Calculated properties

A15 Cr3Ge, copper-on-germanium substitution (CuGe), 1 out of 8
functional: DFT (PBEsol)
ΔE_sub: 1.3 eV

CaMgLaAg (space group P4mm), lithium-on-magnesium substitution (LiMg), 1 out of 8
functional: hybrid DFT (HSE06)
ΔE_sub: 0.2 eV

211 MAX phase Ti2AlC, bismuth-on-titanium substitution (BiTi), 1 out of 16
functional: MS1
remark: doubtful: it includes the strain energy of another functional's geometry
ΔE_sub: 5.2 eV

Pd7ZnAs2Te2 (space group I4/mmm), aluminum-on-arsenic substitution (AlAs), 1 out of 4
functional: hybrid DFT (HSE06)
remark: doubtful: it includes the strain energy of another functional's geometry
ΔE_sub: 0.2 eV